Ag2GaS3 [No. 9], (0 1 0) surface plane, t_film = 17.9 Å | r2SCAN-L | calculated VBM–CBM gap: 0.00 eV
Li4Na2O12W3 [No. 2] | HSE06 | calculated VBM–CBM gap: 6.69 eV
CrPd4 [No. 87], (1 1 0) surface plane, t_film = 4.3 Å | HISS (remark: not the ground state) | calculated VBM–CBM gap: 0.00 eV
Nb2Se4V [No. 12], (0 1 0) surface plane, t_film = 6.9 Å | LDA (remark: not the ground state) | calculated VBM–CBM gap: 0.00 eV
Zr3N [R-3c], (10-10) surface, 8.1 Å film | HSE06 | calculated VBM–CBM gap: 0.00 eV
GeO2Sc2 [No. 139] | WC | calculated VBM–CBM gap: 0.00 eV
Bi2CsCuK4 [No. 166] | HSE06 | calculated VBM–CBM gap: 0.80 eV
MnNi4Pd4Pt5 [No. 38] | r2SCAN | calculated VBM–CBM gap: 0.00 eV
Ca2PdIn [P4/mmm], (110) surface, 5.0 Å film | PBEsol | calculated VBM–CBM gap: 0.00 eV
Cs4CrSe4 [I-42m] | HSE06 | calculated VBM–CBM gap: 1.94 eV
ScZrRuIn [P4mm], (110) surface, 4.5 Å film | HISS | calculated VBM–CBM gap: 0.00 eV
InNaS4Zn2 [No. 8] | HSE06 | calculated VBM–CBM gap: 2.50 eV